First-principles data

When a gallium-for-tin substitution next to a fluorine-for-oxygen substitution (GaSn–FO) in cassiterite (tin(IV) oxide) (charge +1, spin 1/2, about Cs symmetry, nucleus: Sn with 6 O at 2.05 to 2.09 Å, 4.86 Å from the atom with the most spin, mean of 2 alike) is calculated with DD-PBE0 on HSE06 geometries (remark: the isotropic part lacks core polarization), the a$_{iso}$(¹¹⁹Sn) is 11.9 MHz and the A$_{dip}$(¹¹⁹Sn) (A∥ = A$_{iso}$ + 2A_dip) is -0.64 MHz.
When the reaction NiCl2* + H* → NiCl* + HCl* on Si-terminated NiSi2(111) precovered with 7.8 H per nm² (1.15 nm² cell) is calculated with optB88-vdW//rev-vdW-DF2 (remark: the same calculation in rev-vdW-DF2 missed its lab check on clean surfaces' barriers; an adsorbed state may be short-lived; the layer rearranges into a higher form than its reference, and a lower one may exist), the reverse barrier referenced to the products adsorbed separately is 0.96 eV.
We ran PBEsol on the band of the rock of GeH3 bonded to Si (mixed with the motion of the slab's own bonds; 2 modes per cell) at the reacting site after the step GeH4(g) → GeH3* + H* (at the two atoms of one dimer (bare Si and bare Sn)) on bare silicon (001) surface with a 2×1 reconstruction (2.4 nm² cell) (remark: not checked against measurements; the product may have lower forms) and found that its IR intensity per cell with the field normal to the surface is 1.7 km/mol.
When the ledge along [1-11] on the (110)-oriented surface of tungsten silicide (C11b structure, unreconstructed, one layer high) is calculated with RPBE on rescaled PBEsol geometries (remark: the same calculation in r2SCAN+rVV10 missed its lab check), the formation energy per unit step length extrapolated to the non-interacting step limit from terrace widths between 5.9 and 13.7 Å is 62.0 meV/Å.
When a phosphorus-on-indium antisite next to a carbon-for-phosphorus substitution (PIn–CP) in zincblende indium monophosphide (space group F-43m) (charge +1, C3v symmetry, atom: the defect's P, with 1 C and 3 P as neighbours) is calculated with r²SCAN (remark: further local modes may be missing), the single-atom spring constant k$_{max}$ along the stiffest direction with all other atoms clamped is 17.1 eV/Å², the self-force constant along the middle principal axis with the rest of the lattice frozen is 11.0 eV/Å² and the on-site force constant along the softest direction (all other atoms fixed) is 11.0 eV/Å².
We ran harmonic transition-state theory on r2SCAN+rVV10//rev-vdW-DF2 on the reaction Si2Cl6* → 2 SiCl3* on Si-terminated IrSi(011) (axes b < a < c) precovered with 19.1 Ir per nm² (1.57 nm² cell) (remark: the same calculation in rev-vdW-DF2 missed its lab check on clean surfaces' barriers; the surface itself rearranges; DFT didn't follow the whole path; the saddle is mainly another motion than the bond's breaking; may be too fast, as any rise to the separated fragments isn't counted) and found that its base-10 logarithm of the forward reaction rate constant in s⁻¹ at 200 °C is 5.2, its base-10 logarithm of the forward reaction rate constant in s⁻¹ at 300 °C is 6.4 and its base-10 logarithm of the forward reaction rate constant in s⁻¹ at 400 °C is 7.3.
When O at the Σ11 (113)[1-10] symmetric tilt grain boundary in fcc Al (interstitial, 1.08 solute atoms per nm²) is calculated with r²SCAN, the minimum O-Al distance is 1.86 angstrom and the Δδ$_{n}$ (normal expansion, relative to clean GB) is 0.04 angstrom.
We ran RPBE//r2SCAN+rVV10 on the reaction O-H* + VCl4 → O-VCl3* + HCl (first ligand exchange) on hydroxylated monoclinic HfO$_{2}$(-111) with 2.3×10¹⁴ cm⁻² terminal and 2.3×10¹⁴ cm⁻² bridging OH groups (1.31 nm² cell) (remark: r2SCAN+rVV10 missed its lab check on barriers; a higher saddle may lie on the way; a lower path may exist; no saddle was found; other bonds change too; the path ends above the lowest product, and the step's own rise may be far lower) and found that its effective energy barrier including the desorption step (largest climb from any state to any later state) is 0.62 eV.
When BCl$_{3}$ adsorbate on a hydroxylated monoclinic ZrO$_{2}$(001) surface with a bridging OH coverage of 7.5 per nm² (coverage 0.93 per nm², intact) is calculated with r2SCAN+rVV10 (remark: not checked against measurements), the binding energy to the surface (negative if bound) is -1.99 eV.
We ran optB88-vdW//rev-vdW-DF2 on the reaction Al(CH3)F* → Al(CH3)* + F* on Al-terminated D023-ZrAl3(110) (remark: the same calculation in rev-vdW-DF2 missed its lab check) and found that its activation energy (E$_{a}$) relative to the adsorbed reactant state is 0.46 eV.
We ran RPBE//rev-vdW-DF2 on the reaction Rh(acac)(CO)2* → Rh(acac)(CO)* + CO* on Rh(211) precovered with 1.7 acac per nm² (1.78 nm² cell, acac: acetylacetonate) (remark: any barrier to entering the layer is left out) and found that its E$_{TS}$ − E(gas-phase reactant) is 0.36 eV.
When gaseous Ni(OH)(acac) (name: (acetylacetonato)(hydroxo)nickel) is calculated with binary-encounter-Bethe (BEB) theory on G0W0 levels//ωB97X-D3(BJ) (remark: not checked against measurements), the peak electron-impact TICS is 20.4 Å² and the electron energy at the peak of the ionisation cross section is 91 eV.